Calculated properties

YBi3Mo4N12 (C2) / PBEsol / hole conductivity effective mass (directional harmonic mean): 0.933 mₑ / 50th-percentile optical transition energy: 3.855 eV / YMoN3–BiMoN3 mixing energy (C2/c endmembers as reference): -0.417 meV/atom
RbK2Br3 (P-3m1) / r2SCAN / hole conductivity effective mass (directional harmonic mean): 1.457 mₑ
barium thioaluminate (BaAl2S4) (I422) / BEEF-vdW (remark: doubtful) / hole conductivity effective mass (directional harmonic mean): 1.887 mₑ
Ga5AlP2As4 (Cm) / PBEsol / hole conductivity effective mass (directional harmonic mean): 0.154 mₑ